Task: estimate the r²SCAN result for hexagonal N₃NaTh₂ (P6₃/mmc).
Answer: E_f -1.43 eV atom⁻¹

Task: estimate the r²SCAN result for rhombohedral AlBe₂NaO₄ (R-3m).
Answer: crystallographic density Dx 3.36 g/cm3, signed distance to the hull of all other phases (positive above) 66 meV atom⁻¹ and atomization energy per atom 5.78 eV atom⁻¹

Task: estimate the r²SCAN result for orthorhombic F₄RbSc (Cmc2₁).
Answer: crystallographic density Dx 3.29 g/cm3, signed distance to the hull of all other phases (positive above) 18 meV atom⁻¹ and atomization energy per atom 5.26 eV atom⁻¹

Task: estimate the r2SCAN+rVV10 result for hexagonal AsHfPSc (P6₃/mmc).
Answer: crystallographic density Dx 7.19 g/cm3, signed distance to the hull of all other phases (positive above) 39 meV atom⁻¹, atomization energy per atom 5.87 eV atom⁻¹ and total DOS at the Fermi energy 0.45 per eV per atom

Q: What does r2SCAN+rVV10 give for a (11-20) slab of rhombohedral CsTe₂Zr (R-3m)?
A: The specific surface energy is 0.36 J m⁻².

Task: estimate the r²SCAN result for orthorhombic B₆CLi (Amm2).
Answer: modulus of rigidity (G) 176 GPa and E 406 GPa

Task: estimate the r²SCAN result for Ce4FeCo3Si4 (P-42m).
Answer: crystallographic density Dx 6.75 g/cm3, signed distance to the hull of all other phases (positive above) 7 meV atom⁻¹, atomization energy per atom 5.06 eV atom⁻¹ and total DOS at the Fermi energy 0.83 per eV per atom

Q: What does BEEF-vdW give for Lu2NiGe6 (C2/m)?
A: The E_f is -0.43 eV atom⁻¹.

Task: estimate the the study of doping limits (r2SCAN, against HSE06's band edges) result for CdZnO2 (Pna21).
Answer: p-type dopability limit above the valence band edge 0.19 eV and n-type doping limit below the conduction band minimum -2.03 eV

Task: estimate the r2SCAN+U+rVV10 result for a (010) slab of triclinic F₄Ti (P1).
Answer: specific surface energy 0.21 J m⁻²

Task: estimate the PBEsol result for monoclinic GaRh₂Ti (C2/m).
Answer: modulus of rigidity (G) 86 GPa and E 227 GPa

Q: What does RPBE give for a (001) slab of tetragonal CuLiNiSb₂Zn (P4/nmm) (remark: relaxed again to a volume 8% larger than its try's)?
A: The RPBE-calculated hydrogen adsorption energy ΔE_H* is 0.41 eV.

Q: What does r2SCAN+rVV10 give for trigonal AlGa₅O₉ (P-3)?
A: The crystallographic density Dx is 6.13 g/cm3, the signed distance to the hull of all other phases (positive above) is 10 meV atom⁻¹ and the atomization energy per atom is 5.31 eV atom⁻¹.

Task: estimate the HSE06 with spin-orbit coupling where it matters, at 300 K result for triclinic AgCl₃GaH₂Si₃ (P-1).
Answer: valence-band DOS effective mass md* from HSE06 1.27 m_0

Q: What does HSE06 give for RbLaO2 (R-3m)?
A: The calculated minimum vertical gap between the valence and conduction bands is 4.85 eV, the calculated energy gap including spin-orbit interaction is 4.75 eV, the crystallographic density Dx is 5.39 g/cm3 and the signed distance to the hull of all other phases (positive above) is -89 meV atom⁻¹.

Task: estimate the PBEsol result for trigonal Ca₃Ga₃Ge₂O₁₄Sb (P321).
Answer: bulk modulus B0 107 GPa